Simulation summary

YScAl4 [F-43m], (111) surface, ending in 3 Al over Y by r2SCAN → work function 4.4 eV
alpha-quartz SiO<sub>2</sub>, Ga<sub>Si</sub>–As<sub>Si</sub> by r2SCAN → metastable transition level above valence band (0/-1) 4.59 eV, metastable transition level above valence band (-1/-2) 4.53 eV
alpha-V<sub>2</sub>Zn<sub>2</sub>O<sub>7</sub>, vanadium interstitial by r²SCAN with HSE06 band edges (remark: further charges may be stable) → unpaired electrons (charge +5) 0.00, unpaired electrons (charge +3) 2, unpaired electrons (charge +2) 1, unpaired electrons (charge +1) 2, unpaired electrons (charge 0) 1
SrZnPF [P4/nmm], F on P's site by r²SCAN with HSE06 band edges (remark: further charges may be stable) → transition level above valence band (+2/0) 0.41 eV, transition level below conduction band (+2/0) 1.30 eV
V7S8 [P-1], (100) surface, ending in 2 S over V by r2SCAN → work function 5.3 eV
4H-SiC, Si<sub>C</sub>–C<sub>Si</sub> by HSE06 (remark: shallow levels aren't counted) → highest stable charge 1 e, lowest stable charge 0 e
Nb<sub>4</sub>FeS<sub>8</sub> [P6<sub>3</sub>/mmc], (0001) face, top layer 4 S, then 4 Nb by r2SCAN → work function 6.2 eV
AlY<sub>3</sub>O<sub>6</sub> [Cmc2<sub>1</sub>], Mg<sub>Al</sub> defect, in the growth that favours it most by r²SCAN with HSE06 band edges (remark: further charges may be stable) → formation energy with Fermi level in mid gap -0.21 eV
TiW [Pmmn], (011) surface, ending in TiW over TiW by r2SCAN → outer atoms move out from slab middle (Ti) -0.08 Å
AuPt<sub>3</sub>Ca<sub>4</sub> [P4/mmm], (101) face, top layer a half-occupied layer of PtAu, then 2 Ca by r2SCAN → surface energy 0.9 J/m2
double perovskite WFeSr<sub>2</sub>O<sub>6</sub>, Sr vacancy migration, ion charge: 2, path: the easiest by r²SCAN+U on a learned potential's paths → migration barrier 2.40 eV
AlYGeO<sub>5</sub> [Pbam], neutral V<sub>O</sub> defect, site 4h at 0.15 0.07 0.5, O-rich by r2SCAN → unrelaxed formation energy 5.81 eV, change of net moment 0.0 μB